Computed values

## the reaction Ti(N(CH3)2)(Cp)* → Ti(N(CH3)2)* + (Cp)* on Si-terminated C49-TiSi2(021) (axes a < c < b)
r2SCAN+rVV10//rev-vdW-DF2 results
remark: this method puts whole depositions too far uphill
energy of reaction with all species adsorbed separately: 0.94 eV

## reaction Ti(N(CH3)2)Cl* → Ti(N(CH3)2)* + Cl* on Al-terminated Al3Ti(110)
optB88-vdW//rev-vdW-DF2 results
remark: this method puts whole depositions too far uphill; the program warned about an electronic state
energy of reaction with all species adsorbed separately: 0.95 eV

## surface step SiCl2OC(CH3)(CHC(CH3)(O))* → SiClOC(CH3)(CHC(CH3)(O))* + Cl* on the Si-terminated CoSi2(111) surface
rev-vdW-DF2 results
remark: not checked against measurements
energy of reaction with all species adsorbed separately: 0.10 eV

## CH3C(CH2)(CH3)N* → CH3C(CH3)N* + CH2* on Mo(110)
rev-vdW-DF2 results
remark: not checked against measurements
energy of reaction with all species adsorbed separately: -0.21 eV

## W(110) + 5.3 Cl nm⁻² (terrace), etch step *WCl4 + *Cl → WCl5(g) (the W is an adatom, and takes Cl from the terrace), 1.13 nm^2 surface supercell
r2SCAN+rVV10 results
remark: not checked against measurements; the open-shell product is less sure
ΔEr for forming the separated products: 5.96 eV
product desorption energy: 5.52 eV

## H-transfer step from adsorbed CH2C(C)OH to the Ir(211) surface, CH2C(C)OH* → CHC(C)OH* + H*
optB88-vdW//rev-vdW-DF2 results
remark: not checked against measurements
energy of reaction with all species adsorbed separately: -0.84 eV

## α-AlF3 (01-12) surface with one additional AlF3 unit on it, ligand transfer F* + SiCl4 → Cl* + SiFCl3, which hands Cl to the added Al atom (originally bonded to 5 F; already with 2 Cl in place of as many F), 1.92 nm^2 surface supercell
rev-vdW-DF2//r2SCAN+rVV10 results
remark: not checked against measurements; other bonds change too; the product has a lower form
E_rxn, isolated reactants to isolated products: 0.52 eV
product desorption energy: 1.06 eV

## the reaction Mo(N(CH3)2)2(NH2)* → Mo(N(CH3)2)2* + NH2* on Mo/N-terminated β-Mo2N(001)
optB88-vdW//rev-vdW-DF2 results
remark: this method puts whole depositions too far uphill
energy of reaction with all species adsorbed separately: -0.15 eV

## surface reaction CH3N(CH)CHCN(CH3)CH3* + O* ⟶ CH3N(CH)CHCN(CH2)CH3* + OH* on the Co(0001) slab
rev-vdW-DF2 results
remark: not checked against measurements
energy of reaction with all species adsorbed separately: 0.20 eV

## amorphous TiO2 with 4.1 OH per nm², reaction O-H* + MoCp2H2 → O-MoH2(C5H5)* + CpH (MoCp2H2 = bis(cyclopentadienyl)dihydridomolybdenum), 1.46 nm² cell
HSE06-D3(BJ)//r2SCAN+rVV10 results
remark: not checked against measurements; one patch of a glass that a learned potential made
reaction energy from the separated reactants to the adsorbed products: -0.02 eV
ΔE, separated reactants → separated products: 0.54 eV
reaction energy from the separated reactants to the separated products, with the surface annealed: 0.42 eV
desorption energy of the gaseous by-product: 0.56 eV

## the reaction C2H2* → 2 CH* on Ru(10-11)
optB88-vdW//rev-vdW-DF2 results
remark: not checked against measurements
energy of reaction with all species adsorbed separately: -1.14 eV

## amorphous Si2N2O with 1.7 NH2, 3.4 OH and 3.4 NH per nm², etch step (*NH)2(*O)Si(OH) + HF(g) → (*NH)2SiF(OH) + *OH (HF breaking the Si-O back bond, with a neighbouring group of the surface as the proton's relay), at the Si that starts bonded to O at 1.62, O at 1.66, N at 1.70 and N at 1.73 Å, whose 1.66 Å bond breaks, 1.18 nm² cell
RPBE//r2SCAN+rVV10 results
remark: not checked against measurements; its edge-sharing tetrahedra may be unusually reactive; one patch of a glass that a learned potential made; one site of one small amorphous model; the surface is metastable, as it has a lower form
energy change on forming the product from the separated reactants: -0.28 eV

## reaction (Cp)* → cyclo[CCHCHCHCH]* + H* on N-terminated ε-TaN(10-11)
optB88-vdW//rev-vdW-DF2 results
remark: not checked against measurements
energy of reaction with all species adsorbed separately: -0.82 eV

## the reaction Ti(Cp)* → Ti* + (Cp)* on Si-terminated TiSi(210) (axes b < c < a)
RPBE//rev-vdW-DF2 results
remark: this method puts whole depositions too far uphill
energy of reaction with all species adsorbed separately: 1.68 eV

## amorphous SiO2 surface bearing 4.1 OH groups per nm², reaction O-H* + Ti(NMe2)4 → O-Ti(NMe2)3* + HNMe2 (Ti(NMe2)4 = tetrakis(dimethylamido)titanium), simulation cell cross-section 1.45 nm²
r2SCAN+rVV10 results
remark: not checked against measurements; one patch of a glass that a learned potential made; the slab has a lower form
reaction energy from the separated reactants to the adsorbed products: -1.50 eV
ΔE, separated reactants → separated products: -1.36 eV
desorption energy of the gaseous by-product: 0.14 eV

## 2×1-reconstructed Si(100) with both atoms of each dimer terminated by one H apiece, reaction SnCl4 → SnCl3* + Cl* (opening one of the surface's Si-Si bonds), simulation cell cross-section 1.18 nm²
r2SCAN+rVV10 results
remark: not checked against measurements; other bonds change too
reaction energy from the separated reactants to the adsorbed products: -0.91 eV